## Na4OBr2 (space group I4/mmm)
derived from HSE06, and from the study of self-trapping (r²SCAN+rVV10, with the carrier's self-interaction removed) results
calculated energy gap minus the level depth of the self-trapped hole polaron: 1.97 eV

## LiBeN (space group P21/c)
derived from HSE06, and from the study of self-trapping (r²SCAN, with the carrier's self-interaction removed) results
calculated energy gap minus the level depth of the self-trapped hole polaron: 2.91 eV